HfTaNiSi2 (C2/m, monoclinic); r²SCAN; shear modulus: 110 GPa; Young's modulus: 280 GPa; Poisson ratio: 0.27; density: 10.7 g/cm³; hydrostatic bulk modulus: 202 GPa; universal anisotropy index: 0.25